Calculated properties

DD-PBE0 on HSE06 geometries predicts that the $\mathrm{Cu_{i}}$-$\mathrm{Si_{Hf}}$ complex in monoclinic HfO$_{2}$ (charge 0, spin 1/2, about C1 symmetry, nucleus: O with 1 Cu at 2.08 Å and 3 Hf at 2.11 to 2.17 Å, 2.08 Å from the atom with the most spin) (remark: the sign means little, as η is near 1) has a ¹⁷O nuclear quadrupole coupling e²Qq/h of -2.09 MHz. r2SCAN on HSE06 geometries predicts that C on O's site next to Hf on Al's site in alpha-Al2O3 [R-3c] (charge 0, spin 1/2, about C1 symmetry, nucleus: O with 4 Al at 1.85 to 2.01 Å, 2.67 Å from the atom with the most spin) has a ¹⁷O nuclear quadrupole coupling e²Qq/h of 2.70 MHz and a N↑ − N↓ in the atom's Voronoi cell of 0.033 electrons. PBEsol on HSE06 geometries predicts that the $\mathrm{Ta_{Zr}}$-$\mathrm{La_{Zr}}$ complex in monoclinic ZrO$_{2}$ [P2$_{1}$/c] (charge -1, spin 1/2, about C1 symmetry, nucleus: O with 3 Zr at 2.09 to 2.36 Å, 1 Ta at 2.23 Å and 1 O at 2.39 Å, 2.23 Å from the atom with the most spin) (remark: the sign means little, as η is near 1) has a ¹⁷O nuclear quadrupole coupling e²Qq/h of 1.29 MHz. r2SCAN on HSE06 geometries gives the $\mathrm{P_{Si}}$-$\mathrm{F_{O}}$ complex in tetragonal HfSiO$_{4}$ [I4$_{1}$/amd] (charge -1, spin 1/2, about C1 symmetry, nucleus: O with 1 Si at 1.66 Å and 2 Hf at 2.07 to 2.28 Å, 2.87 Å from the atom with the most spin) (remark: this charge is never the stable one) a ¹⁷O nuclear quadrupole coupling e²Qq/h of 3.00 MHz and a N↑ − N↓ in the atom's Voronoi cell of 0.015 electrons. r2SCAN on HSE06 geometries gives Bi on Ti's site in anatase TiO2 [I41/amd] (charge 0, spin 1/2, about D2d symmetry, nucleus: O with 3 Ti at 1.93 to 1.95 Å, 4.83 Å from the atom with the most spin, mean of 4 alike) (remark: this charge is never the stable one) a ¹⁷O nuclear quadrupole coupling e²Qq/h of -1.28 MHz and a N↑ − N↓ in the atom's Voronoi cell of 0.007 electrons. r2SCAN on HSE06 geometries predicts that Pd on Sn's site in rutile SnO2 [P42/mnm] (charge +1, spin 1/2, about C2v symmetry, nucleus: O with 1 Pd at 1.95 Å and 2 Sn at 2.27 Å, with the most spin) has a ¹⁷O nuclear quadrupole coupling e²Qq/h of -1.39 MHz and a N↑ − N↓ in the atom's Voronoi cell of 0.459 electrons. r2SCAN on HSE06 geometries predicts that W on Hf's site next to interstitial O in HfZrO4 [Pc] (polar orthorhombic phase, Hf and Zr in alternate (001) planes, charge +1, spin 1/2, about C1 symmetry, nucleus: O with 2 Zr at 2.02 to 2.16 Å and 1 Hf at 2.09 Å, 2.48 Å from the atom with the most spin) (remark: this charge is never the stable one) has a ¹⁷O nuclear quadrupole coupling e²Qq/h of 1.98 MHz and a N↑ − N↓ in the atom's Voronoi cell of 0.028 electrons. r2SCAN on HSE06 geometries predicts that the $\mathrm{Li_{Ga}}$-$\mathrm{Fe_{Ga}}$ complex in beta-Ga$_{2}$O$_{3}$ [C2/m] (charge +1, spin 3, on the Ga site with 4 O at a mean 1.84 Å and the Ga site with 6 O at a mean 2.00 Å, about C1 symmetry, nucleus: O with 2 Ga at 1.89 to 2.01 Å and 1 Li at 1.92 Å, 3.54 Å from the atom with the most spin) has a ¹⁷O nuclear quadrupole coupling e²Qq/h of -10.6 MHz and a N↑ − N↓ in the atom's Voronoi cell of 0.738 electrons.